Within DFT (PBE), hexagonal TaNb$_{6}$P$_{7}$ (tantalum niobium phosphide) (P-6m2) is found to have a density of 7.077 g/cm³, a mean distance to the nearest neighbour of 2.545 Å, a lattice constant a of 3.328 Å, a lattice constant c of 23.36 Å and a mean distance from the P site to its 6 nearest neighbours of 2.545 Å.

monoclinic HfNbC$_{2}$ (hafnium niobium carbide) (C2/c) was studied in PET-OMat-S (machine-learned potential), where its volume equals 11.9 Å³ per atom.

orthorhombic Mo-Ru compound MoRu (Amm2) was studied in DFT (PBE) (remark: doubtful: it includes the strain energy of another functional's geometry), where its energy of formation equals 0.18 eV per atom.

tetragonal Co$_{2}$GeSi (P4/mmm) was studied in DFT (PBE) (remark: without LO-TO splitting), where its top optical phonon equals 276 cm⁻¹.

Within DFT (PBE), rhombohedral Nb-Co compound Nb$_{7}$Co$_{6}$ (R-3m) (+4.5% biaxial strain parallel to (0001)) is found to have a density of states within about 0.4 eV of the Fermi level of 1.157 states/eV per atom, an energy relative to the unstrained cell of 57.47 meV/atom and a mean in-plane stress, positive in tension of 13.68 GPa.

tetragonal InSb (indium antimonide) (P4/mmm) (P4/mmm symmetry prior to optimization) was studied in SCAN, where its density of states within about 0.2 eV of the Fermi level equals 0.520 states/eV per atom and its mean Fermi velocity equals 9.919 10⁵ m/s.

NiAs-type NiTe (P63/mmc) was studied in DFT (PBEsol), where its lowest optical phonon at the zone centre (negative if imaginary) equals 100.8 cm⁻¹.

Within DFT (PBE), tetragonal NaTmO$_{2}$ (sodium thulium oxide) (I4$_{1}$/amd) (+3% biaxial strain parallel to (001)) is found to have a lattice constant a of 4.723 Å, a lattice constant c of 10.00 Å, a density of 6.668 g/cm³, a mean distance to the nearest neighbour of 2.287 Å, a shortest distance from Tm to its first shell of neighbours of 2.258 Å and a longest distance from Tm to its first shell of neighbours of 2.374 Å.

Within PET-OMAD-S (machine-learned potential), orthorhombic TiNbSi$_{4}$ (titanium niobium silicide) (Amm2) (remark: without LO-TO splitting) is found to have a top optical phonon of 452 cm⁻¹.

Within HSEsol, InGaTe2 (I222) (+2% biaxial strain in the (100) plane) is found to have a calculated smallest direct gap of 0.481 eV.

Within PET-OMat-S (machine-learned potential), Ni4AgCuSn2 (R-3m) (+0.75% uniaxial strain along [0001]) is found to have a volume of 14.1 Å³ per atom.

Within PBE+D3(BJ), trigonal HfZrSnS$_{6}$ (hafnium zirconium tin sulfide) (P3m1) is found to have a density of 4.885 g/cm³, a mean distance to the nearest neighbour of 2.557 Å, a lattice constant a of 3.632 Å, a lattice constant c of 17.28 Å and a mean distance from the S site to its 3 nearest neighbours of 2.557 Å.

trigonal Ag-Al compound Ag$_{2}$Al$_{3}$ (P-3m1) (uniaxial strain ε = -1.5% along [0001]) was studied in r2SCAN meta-GGA, where its density of states within about 0.2 eV of the Fermi level equals 0.266 states/eV per atom, its energy relative to the unstrained cell equals 2.179 meV/atom and its uniaxial stress, positive in tension equals -2.588 GPa.

Within SevenNet-l3i5 (machine-learned potential), orthorhombic GaIn$_{3}$Sb$_{4}$ (gallium indium antimonide) (Amm2) (uniaxial strain ε = +3.6% along [010]) is found to have a volume of 35.4 Å³ per atom.

trigonal KAgBr$_{2}$ (potassium silver bromide) (P-3m1) was studied in PET-MAD-S 1.6 (machine-learned potential), where its energy of formation equals -1.28 eV per atom.

Within DFT (PBEsol), Bi2RuVO6 (P4/mmm) (at 4 GPa) is found to have a lattice constant a of 5.411 Å, a lattice constant c of 3.950 Å, a density of 9.561 g/cm³, a mean distance to the nearest neighbour of 2.069 Å, a shortest distance from Bi to its first shell of neighbours of 2.705 Å and a longest distance from Bi to its first shell of neighbours of 2.750 Å.

Within r2SCAN meta-GGA, trigonal InGa$_{2}$As$_{2}$Sb (P3m1) is found to have a volume of 26.8 Å³ per atom.

Within DFT (PBEsol), monoclinic Y$_{2}$Sc$_{2}$AlN$_{5}$ (yttrium scandium aluminum nitride) (Cm) (uniaxial strain ε = -2.4% along [100]) is found to have a volume of 12.0 Å³ per atom.

Within PBE+D3, RbAsF6 (R-3) (-2.4% uniaxial strain along [0001]) (remark: doubtful: this method may have relaxed the cell to another structure than the given one) is found to have a mean electron mass of 1.07 electron masses.

Within DFT (PBEsol), rhombohedral InAlPBi (R3m) is found to have an elastic constant C44 of 21.28 GPa.

hexagonal InAlO$_{3}$ (indium aluminum oxide) (P6$_{3}$/mmc) was studied in DFT (PBEsol), where its lattice constant a equals 3.256 Å, its lattice constant c equals 11.91 Å, its density equals 5.767 g/cm³, its mean distance to the nearest neighbour equals 1.940 Å, its shortest distance from In to its first shell of neighbours equals 2.174 Å and its longest distance from In to its first shell of neighbours equals 2.174 Å.

tetragonal NaTlZn$_{2}$H$_{6}$ (sodium thallium zinc hydride) (P4/mmm) (pressure: 5 GPa) was studied in DFT (PBE), where its density of states within about 0.2 eV of the Fermi level equals 0.071 states/eV per atom.

monoclinic MgZn$_{4}$O$_{5}$ (magnesium zinc oxide) (Cm) was studied in HSE06@PBE, where its calculated band gap equals 2.78 eV. Experimentally, Zn0.8Mg0.2O (alloy, wurtzite, P63mc) has an optical gap of 3.75 eV (film, 300 K, nominal composition, Mg fraction 0.1725 by EDX, Tauc plot of absorption).

orthorhombic AlSb (aluminum antimonide) (Pmmn) (+0.8% biaxial strain parallel to (100)) was studied in DFT (PBE), where its lowest optical phonon at the zone centre (negative if imaginary) equals 19.32 cm⁻¹.